bare W(110) versus amorphous SiO2 with 4.1 OH per nm², initial uptake of isopropoxodimethylaluminium after the inhibitor acetic acid (100 Pa; a full layer wherever it stays), precursor at 10 Pa; transition-state theory on rev-vdW-DF2//r2SCAN+rVV10 (no better than guessing on published processes) (remark: this method missed its lab check on sticking probabilities; first steps on ideal surfaces, not a film's selectivity; one patch of a glass that a learned potential made; the limits are for a further step that takes 1 s or no time; the reference surface relaxed to a lower form; the slab has a lower form; this approach missed its lab check on selectivity; uptake on SiO2 may be too low; uptake on W(110) is rough); lower estimate of log10 of the relative uptake rate, W(110) vs. SiO2, at T = 150 °C -22.4; upper limit of log10 of the uptake rate on W(110) over that on SiO2 at 150 °C -12.0